Simulation summary

Within r2SCAN+U, monoclinic RbMnF4·H2O(101) (space group C2/c, no. 15) (terminated by H (out of FH) over Rb, F (out of FH) and O) is found to have an outer atoms move out from slab middle (H) of -0.05 Å.